Computed values

r²SCAN+rVV10 predicts that Mg(10-11) [P6_3/mmc] grown on MgB7(010) [Imma] (remark: this method failed a lab check: work of separation) has a work of separation of 2.13 J/m2.
r²SCAN+rVV10 gives NaN3(01-12) [R-3m] grown on BN(0001) [P6_3/mmc] a work of separation of 0.264 J/m2, a closest atomic contact across the interface of 3.01 angstrom and an interface dipole potential of 0.263 eV.
r²SCAN+rVV10 predicts that HfTe2(0001) [P-3m1] grown on Cu(110) [Fm-3m], lattice match 4 has a work of separation of 1.13 J/m2, a closest atomic contact across the interface of 2.51 angstrom and a contact potential of 0.418 eV.
r²SCAN+rVV10 gives Zn2V2O7(110) [C2/m] grown on Al5C3N(0001) [P6_3/mmc] a work of separation of 1.23 J/m2, a closest atomic contact across the interface of 1.85 angstrom and an interface dipole potential of 1.30 eV.
r²SCAN+rVV10 gives Pt(111) [Fm-3m] grown on ZrSe2(0001) [P-3m1] (remark: this method failed a lab check: work of separation) a work of separation of 1.08 J/m2.
r²SCAN+rVV10 predicts that Fm-3m Ir(111) on Pm-3m TmMg(111) has a work of separation of 4.69 J/m2, a closest atomic contact across the interface of 2.68 angstrom and a contact potential of 2.75 eV.
r²SCAN+rVV10 gives SrGeO3(11-1) [C2/c] grown on BiOF(001) [P4/nmm] a work of separation of 0.532 J/m2, a closest atomic contact across the interface of 2.34 angstrom and an interface dipole potential of -0.0415 eV.
r²SCAN+rVV10 gives Li3Sb(110) [Fm-3m] grown on CdTe(110) [F-43m] a work of separation of 1.04 J/m2, a closest atomic contact across the interface of 2.78 angstrom and an interface dipole potential of -0.0859 eV.
r²SCAN+rVV10 predicts that Pd(111) [Fm-3m] grown on Mg3Sb2(10-11) [P-3m1] (remark: this method failed a lab check: work of separation) has a work of separation of 2.16 J/m2.
r²SCAN+rVV10 gives I41/amd Sn(101) on Fdd2 Y3Ge5(010) a work of separation of 1.42 J/m2, a closest atomic contact across the interface of 2.76 angstrom and a contact potential of 0.449 eV.
r²SCAN+rVV10 gives Mg(10-11) [P6_3/mmc] grown on Hf3Si2(110) [P4/mbm] a work of separation of 2.64 J/m2, a closest atomic contact across the interface of 2.92 angstrom and a contact potential of -0.285 eV.
r²SCAN+rVV10 predicts that LiTaO3(11-20) [R3c] grown on IrF3(11-20) [R-3c] has a work of separation of 3.37 J/m2, a closest atomic contact across the interface of 1.87 angstrom and an interface dipole potential of -2.02 eV.
r²SCAN+rVV10 gives LiBr(110) [Fm-3m] grown on InOF(100) [Fddd] a work of separation of 0.967 J/m2, a closest atomic contact across the interface of 1.85 angstrom and an interface dipole potential of -0.377 eV.
r²SCAN+rVV10 gives Rb2HgO2(110) [I4/mmm] grown on SiGe(110) [F-43m], lattice match 2 a work of separation of 1.44 J/m2, a closest atomic contact across the interface of 1.59 angstrom and an interface dipole potential of -2.18 eV.
r²SCAN+rVV10 gives the Au(111)–Ca-ended CaTiO3(010) interface (remark: this method failed a lab check: a work of adhesion's change between two substrates) a work of separation of 0.820 J/m2, an adhesion work (no more than twice the surface energy of the metal) of 0.815 J/m2 and a contact angle of 110 °.
r²SCAN+rVV10 predicts that Cu3PSe4(010) [Pmn2_1] grown on HfS2(0001) [P-3m1] has a work of separation of 0.283 J/m2, a closest atomic contact across the interface of 2.35 angstrom and an interface dipole potential of -0.514 eV.
r²SCAN+rVV10 gives K2Se3(010) [Cmc2_1] grown on Ga2AsP(001) [P-4m2] [zincblende (100)] a work of separation of 0.739 J/m2, a closest atomic contact across the interface of 2.30 angstrom and an interface dipole potential of -0.531 eV.
r²SCAN+rVV10 predicts that P-4m2 AlInAs2(112) [zincblende (110)] on Ia-3 Sc2O3(110) has a work of separation of 0.770 J/m2, a closest atomic contact across the interface of 1.75 angstrom and an interface dipole potential of 1.84 eV.
r²SCAN+rVV10 gives Ti3InN(100) [Pm-3m] grown on CaTi2O4(001) [Cmcm], lattice match 2 a work of separation of 2.63 J/m2, a closest atomic contact across the interface of 1.92 angstrom and a contact potential of 0.832 eV.
r²SCAN+rVV10 predicts that BaCu4S3(010) [Cmcm] grown on RuAl2(101) [Fddd] has a work of separation of 1.22 J/m2, a closest atomic contact across the interface of 2.43 angstrom and an interface dipole potential of -1.86 eV.
r²SCAN+rVV10 gives Fd-3m MgSc2S4(110) on I-42d CuAlSe2(110) a work of separation of 0.654 J/m2, a closest atomic contact across the interface of 2.21 angstrom and an interface dipole potential of -0.496 eV.
r²SCAN+rVV10 gives In(101) [I4/mmm] grown on TiB2(0001) [P6/mmm], lattice match 3 a work of separation of 3.00 J/m2, a closest atomic contact across the interface of 2.85 angstrom and a contact potential of -0.927 eV.
r²SCAN+rVV10 predicts that AlAs(110) [F-43m] grown on LaScO3(100) [Pnma] has a work of separation of 1.93 J/m2, a closest atomic contact across the interface of 1.78 angstrom and an interface dipole potential of 1.83 eV.
r²SCAN+rVV10 predicts that NaYS2(10-14) [R-3m] grown on Mg3Sb2(0001) [P-3m1], lattice match 3 has a work of separation of 0.847 J/m2, a closest atomic contact across the interface of 2.50 angstrom and an interface dipole potential of -0.460 eV.
r²SCAN+rVV10 gives TiN(100) [Fm-3m] grown on BaHfN2(001) [P4/nmm], lattice match 2 (remark: this method failed a lab check: work of separation) a work of separation of 0.614 J/m2.
r²SCAN+rVV10 predicts that CaTiO3(001) [Pnma] grown on CaF2(110) [Fm-3m] has a work of separation of 1.03 J/m2, a closest atomic contact across the interface of 2.26 angstrom and an interface dipole potential of 0.703 eV.
r²SCAN+rVV10 predicts that P-4m2 AlInP2(100) [zincblende (110)] on P63/mmc YSF(10-10) has a work of separation of 0.666 J/m2, a closest atomic contact across the interface of 2.50 angstrom and an interface dipole potential of -0.303 eV.
r²SCAN+rVV10 predicts that Na(110) [Im-3m] grown on Hf3AlN(001) [Cmcm], lattice match 3 has a work of separation of 1.06 J/m2, a closest atomic contact across the interface of 3.01 angstrom and a contact potential of -1.07 eV.
r²SCAN+rVV10 gives AlWO4(20-1) [C2/m] grown on Sr2TiO4(110) [I4/mmm] a work of separation of 1.59 J/m2, a closest atomic contact across the interface of 1.79 angstrom and an interface dipole potential of 1.42 eV.
r²SCAN+rVV10 gives Co2MnGe(100) [Fm-3m] grown on Al2O3(100) [C2/m] (remark: this method failed a lab check: work of separation) a work of separation of 1.52 J/m2.
r²SCAN+rVV10 gives the In(101)–baddeleyite-type HfO2(111) interface (remark: this method failed a lab check: a work of adhesion's change between two substrates) a work of separation of 0.570 J/m2, an adhesion work (no more than twice the surface energy of the metal) of 0.566 J/m2 and a contact angle of 84.6 °.
r²SCAN+rVV10 predicts that LiTl(110) [Pm-3m] grown on La2O3(110) [Ia-3] (remark: this method failed a lab check: work of separation) has a work of separation of 1.11 J/m2.